Simulation summary

Q: What does r2SCAN+rVV10 give for Ge(111) with a full H monolayer, one per outermost Ge, plus 7.2 adsorbed O per nm² (surface unit cell of 1.25 nm²) (remark: from a provisional projection)?
A: The mean O-Ge ICOHP (added O bonded to 1 Ge and 1 H) is -7.05 eV, the mean O-Ge bond order ICOBI (added O bonded to 1 Ge and 1 H) is 0.81, the mean O-H ICOHP (added O bonded to 1 Ge and 1 H) is -9.11 eV and the mean O-H bond order ICOBI (added O bonded to 1 Ge and 1 H) is 0.81.